C13H10BrN3O2 (No. 2) | r²SCAN+rVV10 | electron mass (at 7° from the normal to the bc plane) 3.5 m_e | electron mass (at 8° from b) 7.7 m_e
Mg2TaNi3Bi3 (Cc) | r²SCAN shifted to the HSE06 gap | refractive index at long wavelengths 5.28 | electronic permittivity 27.9 | refractive index at 589 nm 4.33 | birefringence at long wavelengths 0.106 | birefringence at 589 nm 0.249 | onset of direct absorption at 1 per μm 0.60 eV
Pd5AuIn2 (I4/mmm) | r2SCAN | bulk modulus 158 GPa
Nb2PtSe4S2 (No. 12) | r²SCAN+rVV10 | states at the Fermi level 0.16 per eV per atom
Ag3CuCl8 (C2/m) | r²SCAN+U+rVV10 | electrons per atom (filled shells, Ag 4d) 9.5 | band centre from the valence band top (filled shells, Ag 4d) -3.32 eV | electrons per atom (filled shells, Cu 3d) 9.3 | band centre from the valence band top (filled shells, Cu 3d) -3.84 eV | electrons per atom (filled shells, Cl 3p) 5.4 | band centre from the valence band top (filled shells, Cl 3p) -2.60 eV
Ra2ThO4 (No. 55) | r2SCAN | electron mass (along c) 0.36 m_e | electron mass (along b) 0.57 m_e | electron mass (along a) 0.69 m_e
WMo3Se4S4 (No. 156) | r²SCAN+rVV10 shifted to the HSE06 gap | refractive index at 589 nm (across c) 5.01 | refractive index at 589 nm (along c) 3.32
Sc4COS2 (No. 10) | r2SCAN | volume 14.7 Å³/atom
CaRhO3 (No. 63) | r2SCAN | bulk modulus 175 GPa
Sc4GePSe2 (No. 10) | r2SCAN | mean Bader charge (Sc) 1.65 e | mean Bader charge (Ge) -1.88 e | mean Bader charge (P) -1.88 e | mean Bader charge (Se) -1.42 e
YPtSi3 (No. 10) | r2SCAN | mean interband ε2 from 800 to 2500 nm 28
Ca2Mn2C3 (No. 12) | HSE06 | computed band gap 0.00 eV